(O₂)_i in amorphous In–Ga–Zn–O (In:Ga:Zn = 3:1:1), mean over sites beside voids / HISS (remark: a learned potential made the glass; not checked against measurements, and a related check on crystals missed) / effective correlation energy U: 0.32 eV
tetragonal HfO₂ in P42/nmc with La at 12.5% and Ce at 6.25% of the cation sites and O vacancies at 3.12% of the O sites for charge neutrality, fully relaxed, single Hf₂₆La₄Ce₂O₆₂ SQS / r²SCAN+rVV10 (remark: this method missed its lab check; the polar phase is strongly distorted; the tetragonal cell is distorted, and is tetragonal only on average) / energy relative to the polar Pca21 phase: -5.9 meV per formula unit
bare RuAl(110), O atom (bonded to Al and 2 Ru of the surface) of reacted RuO4 (split into O2Ru (on Al and Ru) and 2 × O (on Al and Ru)), coverage 1.00 per nm² / r²SCAN ΔSCF on r²SCAN+rVV10 geometries (remark: its lab check passed, but had no case like this; other products may be lower) / core-level O 1s binding energy (from the Fermi level, calibrated to one measured line): 529.81 eV
a-Al₂O₃ (7.2 OH/nm²), reaction OH* + EtSH → SEt* + H2O (EtSH = ethanethiol), surface cell area 1.11 nm², p = 10 Pa / transition-state theory on HSE06-D3(BJ)//r²SCAN+rVV10 (remark: r2SCAN+rVV10 missed its lab check on sticking probabilities; an unconfirmed saddle; one patch of a glass that a learned potential made; other bonds change too; the slab has a lower form; with estimated vibrations) / log10 of the rate constant of the reaction from the adsorbed state in s⁻¹ (250 °C): 6.7